Calculated properties

Ti4CuNi7Al4 (P-43m, cubic) by DFT (PBEsol) (remark: doubtful) -> mixing energy relative to TiCu2Al and TiNi2Al in the Fm-3m structure 2.078 meV per atom
TiCuNiAl (F-43m, cubic) by EAM (force field) -> mixing energy relative to TiCu2Al and TiNi2Al in the Fm-3m structure 0.883 meV per atom